Q: What does SevenNet-0 (machine-learned potential) give for FeCo2Sn (P4/mmm) (remark: doubtful: it relaxed to a cell whose proportions differ from the given one's by over 8%)?
A: The shear modulus (Hill average) is 57.52 GPa, the Young's modulus (Hill average) is 155.1 GPa, the elastic constant C11 is 232.4 GPa, the elastic constant C12 is 118.1 GPa, the elastic constant C13 is 153.5 GPa and the elastic constant C33 is 226.2 GPa.

Task: estimate the PET-OMat-S+D3(BJ) (machine-learned potential) result for Mg$_5$Be$_2$Se$_3$Te$_4$ (R3m, No. 160).
Answer: shear modulus (Hill average) 15.23 GPa, Young's modulus (Hill average) 41.22 GPa, elastic constant C11 71.38 GPa, elastic constant C12 33.11 GPa, elastic constant C13 30.42 GPa and elastic constant C33 92.01 GPa

Task: estimate the EAM (force field) result for Co$_3$AuNi$_4$ (Cm, No. 8).
Answer: shear modulus (Hill average) 57.75 GPa, Young's modulus (Hill average) 155.1 GPa, Poisson's ratio (Hill average) 0.343, longitudinal speed of sound in a polycrystal 4.754 km/s, transverse speed of sound in a polycrystal 2.323 km/s and elastic Debye temperature 341.2 K

Q: What does MACE-MPA-0 (machine-learned potential) give for SrSn$_2$Sb$_2$ (R$\bar{3}$m, No. 166)?
A: The shear modulus (Hill average) is 17.50 GPa, the Young's modulus (Hill average) is 45.36 GPa, the elastic constant C11 is 60.17 GPa, the elastic constant C12 is 21.07 GPa, the elastic constant C13 is 29.29 GPa and the elastic constant C33 is 53.39 GPa.

Q: What does PET-OMat-S (machine-learned potential) give for Mn5Fe4Ni (P4/mmm)?
A: The shear modulus (Hill average) is 74.20 GPa, the Young's modulus (Hill average) is 194.0 GPa, the elastic constant C11 is 221.6 GPa, the elastic constant C12 is 146.5 GPa, the elastic constant C13 is 139.7 GPa and the elastic constant C33 is 212.8 GPa.

Task: estimate the PET-OMAD-S (machine-learned potential) result for Mg6InAl (P4/mmm).
Answer: shear modulus (Hill average) 21.04 GPa, Young's modulus (Hill average) 53.80 GPa, elastic constant C11 65.03 GPa, elastic constant C12 27.45 GPa, elastic constant C13 29.02 GPa and elastic constant C33 63.35 GPa

Q: What does MACE-MPA-0 (machine-learned potential) give for BaFeRhO6 (P312)?
A: The shear modulus (Hill average) is 26.55 GPa, the Young's modulus (Hill average) is 70.37 GPa, the elastic constant C11 is 120.4 GPa, the elastic constant C12 is 52.70 GPa, the elastic constant C13 is 40.21 GPa and the elastic constant C33 is 101.4 GPa.

Task: estimate the SevenNet-0 (machine-learned potential) result for TiAg$_8$ (I4/mmm, No. 139).
Answer: shear modulus (Hill average) 19.06 GPa, Young's modulus (Hill average) 53.57 GPa, elastic constant C11 121.8 GPa, elastic constant C12 76.09 GPa, elastic constant C13 87.14 GPa and elastic constant C33 104.2 GPa

Q: What does PET-OMAD-S (machine-learned potential) give for Hf$_5$Ru$_3$ (P4/mmm, No. 123)?
A: The shear modulus (Hill average) is 77.09 GPa, the Young's modulus (Hill average) is 197.8 GPa, the elastic constant C11 is 308.3 GPa, the elastic constant C12 is 75.55 GPa, the elastic constant C13 is 96.07 GPa and the elastic constant C33 is 221.8 GPa.

Q: What does SevenNet-0 (machine-learned potential) give for Ti$_2$GeSiO$_8$ (I$\bar{4}$, No. 82)?
A: The shear modulus (Hill average) is 48.95 GPa, the Young's modulus (Hill average) is 135.7 GPa, the elastic constant C11 is 399.0 GPa, the elastic constant C12 is 212.3 GPa, the elastic constant C13 is 131.9 GPa and the elastic constant C33 is 199.3 GPa.

Task: estimate the PET-MAD-S 1.6 (machine-learned potential) result for Sr$_2$ZrTiN$_4$ (P4mm, No. 99).
Answer: shear modulus (Hill average) 41.71 GPa, Young's modulus (Hill average) 111.8 GPa, elastic constant C11 148.6 GPa, elastic constant C12 135.6 GPa, elastic constant C13 74.70 GPa and elastic constant C33 179.3 GPa

Q: What does DFT (r2SCAN) give for Ag$_2$FeCuP$_2$O$_8$ (P$\bar{4}$, No. 81)?
A: The shear modulus (Hill average) is 19.76 GPa, the Young's modulus (Hill average) is 53.48 GPa, the elastic constant C11 is 160.4 GPa, the elastic constant C12 is 98.18 GPa, the elastic constant C13 is 59.98 GPa and the elastic constant C33 is 40.47 GPa.